Simulation summary

crystal, space group, case, functional, remark, result
ZnO (P63mc) with Nb on 2.78% of the Zn sites (1.2×10²¹ cm⁻³), -, "periodic array of neutral dopants, at the undoped r2SCAN lattice, site symmetry m, no spin-orbit coupling", HSE06 on r2SCAN geometries, "this method missed its lab check; another form is close in energy, and other methods may prefer it", "Fermi level relative to the valence band maximum 3.626 eV; shift of the absorption edge to higher energy 1.240 eV; m*e,opt 0.443 mₑ; bare free-carrier plasmon energy 1.91 eV"
"bare, unpassivated (110) RuAl", -, "C atom (in CO; bonded to O, and to Ru of the surface; one of 2 alike) of reacted dicobalt hexacarbonyl tert-butylacetylene (split into C10H9Co2O4 (on Al and Ru), 2 × CO (on Ru) and H (on Ru)), at a coverage of 1.00/nm²", r2SCAN ΔSCF on r2SCAN+rVV10 geometries, not checked against measurements; other products may be lower, "core-level C 1s binding-energy shift (relative to C bonded to O and Co in gaseous CCTBA, after adding the adsorbate-free surface's work function) -2.70 eV; initial-state part of the C 1s shift (relative to C bonded to O and Co in gaseous CCTBA, after adding the adsorbate-free surface's work function) -0.27 eV; final-state (screening) part of the C 1s shift (relative to C bonded to O and Co in gaseous CCTBA, after adding the adsorbate-free surface's work function) -2.43 eV"
bcc Mo(110) / 9 atomic planes of O-terminated monoclinic MoO2(010) / hcp Ru(0001) junction, -, "stack listed bottom to top, 23:6:27 surface unit cells, maximum strain 4%, twist between close-packed rows of successive crystals 5° then 24°", LDA + Landauer transport, the same calculation in r2SCAN missed its lab check on sharp joins of pure metals; an idealized interface; a layer is distorted or partly rebuilt; its magnetic state is unsure; may not be converged; a lower structure may exist, "specific resistance 3.33 fΩ m²; electron reflection coefficient R (mean), bottom Mo side incidence 79.1 %; mean electron reflectivity seen from the upper Ru 85.5 %; Landauer G/A 0.2471 ×10¹⁵ S/m²"
clean Cu(111), -, "reaction Hf(OiPr)4 → Hf(OiPr)3* + OiPr* (Hf(OiPr)4 = tetraisopropoxohafnium) at a full inhibitor layer of acetylacetone (enol) (bound by Hacac → C5H7O2* + ½ H2; 2.7 per nm²), less one molecule per cell,, simulation cell cross-section 1.48 nm²", r2SCAN+rVV10, "not checked against measurements; from a constrained structure, not a true saddle; the inhibitors move aside, over an unknown barrier", "ETS relative to the separated reactants -0.31 eV; activation barrier relative to the adsorbed state 0.77 eV; transition-state destabilization by the inhibitor (positive if raised), inhibited minus uninhibited surface at their respective best sites 1.13 eV"
"Pca21-phase HfO2 with Si on 6.25% of cation sites, the Si dopants taking adjacent cation planes normal to the polar phase's c axis in succession", -, Hf30Si2O64 cell at its equilibrium lattice parameters, HSE06, "not checked against measurements; uncertain, as one strain is very soft", "BH 181 GPa; Hill average of the shear modulus, μH 86 GPa"
C in place of one Ni atom in the top plane of the ferromagnetic Ni(111) surface, -, C relaxes off the site, RPBE on rescaled rev-vdW-DF2 geometries, the same calculation in rev-vdW-DF2 missed its lab check on pure metals, "energy of substituting carbon from gaseous CH4 less 2 H2 for nickel, with the removed atom going to ferromagnetic solid nickel 2.77 eV; segregation energy ΔE_seg referenced to a like site 4.0 Å beneath the surface (negative values favour this site) -0.64 eV"
the gas-phase dissociative electron attachment e⁻ + Zr(vinyl)Cl3 → ZrCl3⁻ + C2H3, -, -, ωB97M-V//ωB97X-D3(BJ), not checked against measurements; a ground state's spin is unsure, "Eth (thermochemical, 0 K) 1.97 eV"
TiN(111) with a complete O monolayer at the would-be N positions and 1/3 ML of H bound to O, -, "Cl atom (bonded to Mo, and to Ti of the surface; Cl-Mo 2.37 Å, Cl-surface Ti 2.55 Å) of intact adsorbed MoOCl4, at a coverage of 1.08/nm²", PBEsol ΔSCF on r2SCAN+rVV10 geometries, not checked against measurements; an idealized termination; a bond of the surface opens, Cl 2p3/2 CLS vs. Mo-bonded Cl in gas-phase MoOCl4 (WF of the adsorbate-free surface added) -3.26 eV
the second transition state in the aqueous cleavage of the Si-O bond of Si(OH)2F-OSiH3 (a cluster model of SiO2) by water (helped by HF), -, "3 further explicit waters, etchant at 1 mol/L, associative path; at this point: H transfer", B3LYP-D4/C-PCM, -, distance between the central Si and the leaving O 1.837 Å; abs(ν_imag) 342 cm⁻¹
an O vacancy holding two H in amorphous In-Ga-Zn oxide (In:Ga:Zn = 1:2:1), -, "8 sampled sites that can trap electrons, Fermi level at the conduction band minimum", HISS, a learned potential made the glass; not checked against measurements, fraction of sites where charge state +2 has the lowest formation energy 62 %; fraction of sites where charge state 0 has the lowest formation energy 38 %
hafnium silicate (HfSiO4), "I4_1/amd, #141", Si-site B, HSE06, a charge may not be stable; not checked against measurements, ZPL energy for electron capture by the 0 charge state 6.05 eV; E_rel (e⁻ capture at q = 0) 1.49 eV; mean phonon energy Eph for capture of an electron by the 0 charge state 74 meV; Huang–Rhys factor (lower bound) for electron capture in the 0 charge state 20.2; classical barrier for nonradiative electron capture in the 0 charge state 3.49 eV; emission maximum assuming radiative electron capture by a center of charge 0 4.56 eV
amorphous oxide with a metal composition of In:Ga:Zn = 5:1:3, -, "In atom (with a share of the trapped electrons; neighbours O at 2.12, 2.23, 2.25, 2.25 and 2.29 Å; nearest metal Zn at 3.07 Å; 2.61 Å from the defect) at interstitial H (charge -1; as a hydroxyl; nearest metals In at 2.5 Å, In at 2.6 Å, In at 2.6 Å, In at 2.7 Å and Zn at 3.4 Å)", r2SCAN, "such values missed their lab check, which had only other elements; a learned potential made the glass; it may ionize in a larger cell; metals trap two of the electrons, and in HSE06 such forms are almost never as stable as charge +1; includes a lasting rearrangement of the glass; the sign means little, as η is near 1", C_Q (e²qQ/h) of ¹¹⁵In 121 MHz; asymmetry ηQ of the quadrupole coupling tensor 0.95
amorphous InGaZnO4 cooled from the melt at 3 K/ps, -, "O atom (bonded to 1 In and 3 Zn; 3.72 Å from the defect) at interstitial H (charge +1; as a hydroxyl; nearest metals Zn at 2.3 Å, Ga at 2.4 Å, In at 2.5 Å, In at 2.8 Å and Zn at 3.0 Å)", r2SCAN, "not checked against measurements; a learned potential made the glass; includes a lasting rearrangement of the glass; without the cell's charged background, about 0.2 eV higher per unit of positive charge; with the core hole its sign may differ", initial-state chemical shift of the O 1s binding energy from its mean in the defect-free film -0.03 eV; initial-state O 1s core-level binding energy shift relative to the same atom in the defect-free structure -0.06 eV
(CH3)3CNH adsorbed on the Si-terminated (10-11) surface of hexagonal MoSi2, -, -, rev-vdW-DF2, -, "q_ads (Bader) -0.71 e; ΔWF on adsorption, 1.07 nm² per adsorbate -0.77 eV; highest harmonic wavenumber of the adsorbate 3149 cm⁻¹"
"B_Si in NiSi(111) (Ni/Si-terminated, site depth 4.9 Å)", -, c > a > b cell setting, rev-vdW-DF2, -, vertical position of B above the clean surface's outermost atoms -5.06 Å; Δr(B) relative to the lattice site 0.14 Å; B–Ni NN distance 2.08 Å; net charge on boron (Bader partitioning) -0.10 e; largest atomic displacement in the host lattice 0.36 Å
Al monovacancy on the Al termination of CsCl-type ScAl(100), -, "without reconstruction, thermodynamically most stable termination", r2SCAN, this method missed its lab check on pure metals' adatoms; uses lower magnetic states in which it wasn't relaxed, "migration activation energy 1.25 eV; activation energy Q for diffusion, formation plus migration, at exact stoichiometry and 300 °C 1.71 eV"
"Sr and Si co-doped wurtzite AlN (8.33% and 8.33% of cation sites, respectively)", -, "fully relaxed, single Al40Sr4Si4N48 SQS", PBEsol, not checked against measurements, cell parameter a 3.162 Å; unit-cell dimension along the c axis 5.081 Å
one Al atom on free-standing monolayer 1H-MoTe2 with O in place of one Te of the upper face, -, where it lands from above, r2SCAN+rVV10, -, Bader partial charge of aluminum 0.95 e; μ_Al (Hirshfeld) 0.01 μ_B; total magnetic moment 1 μ_B; d_min(Al–O) 1.82 Å
reaction Rh(CH3C(O)CC(CH3)O)(acac)* → Rh(acac)* + CH3C(O)CC(CH3)O* on Al/Rh-terminated RhAl(110), -, acac: acetylacetonate, RPBE//rev-vdW-DF2, "the barrier may be too low, as DFT didn't follow the whole path", "ETS − EIS, with the adsorbed reactant as initial state 0.65 eV"
otherwise H-covered Ge(110), -, "band of the scissor of SiH2 bonded to Ge and Si (one mode per cell) at the reacting site after the step Si2H6(g) → Si2H5* + H* (at two bonded surface atoms (bare Ge and bare Ge)), 1.4 nm² cell", PBEsol, not checked against measurements; the product may have lower forms, "integrated IR absorption intensity per cell, polarised along the surface normal 6.3 km/mol"
"Al-substituted 4H-SiC (P63mc, 6.25% of Si atoms replaced, dopant density 3.0×10²¹ cm⁻³)", -, "neutral dopant in a periodic supercell, hexagonal site with 4 C neighbors, undoped r2SCAN lattice parameters, 3m site symmetry, without SOC", TASK on r2SCAN geometries, "the same calculation in HSE06 missed its lab check; another form is close in energy, and other methods may prefer it", optical mass for E ∥ c in the rigid-band model of the undoped crystal at matched hole density 1.02 mₑ; m*_opt ⊥ c (rigid-band model of the undoped host at the same hole density) 1.11 mₑ
MgAl2O4 spinel, Fd-3m, "C on O's site, in the growth that favours it most, with chemical potentials relative to the elements of 0 eV for C and -5.36 eV for O", r2SCAN with HSE06 band edges, not checked against measurements, defect formation energy at the valence band maximum (q = +1) 1.84 eV; defect formation energy at the valence band maximum (q = 0) 4.93 eV; defect formation energy at the valence band maximum (q = -1) 9.13 eV; defect formation energy at the valence band maximum (q = -2) 14.57 eV; defect formation energy with EF halfway between the VBM and CBM 4.93 eV
gaseous B(CH2SiMe3)Cl2, -, name: dichloro(trimethylsilylmethyl)borane, ωB97X-D3(BJ), -, Hirshfeld charge q(B) 0.16 e; Hirshfeld charge on the trimethylsilylmethyl ligand -0.01 e; Hirshfeld charge on each Cl atom -0.08 e
amorphous SiOCN with 11% H (modelled as Si40O40N18C10H14), -, "reaction Si-O + NH3 → Si-NH2 + H-O of one molecule with one Si-O bond, at one 1.62 Å bond picked as typical, with the attacked Si bonded to 3 O and 1 N, and the leaving O to 2 Si at an angle of 120° to the bond", PBE0-D3(BJ) on r2SCAN+rVV10 geometries, the glass is a bond-switching model, calculated Γ-point band gap of the cell before the molecule is introduced 6.67 eV; calculated Eg(Γ) of the cell in the reactant complex 6.63 eV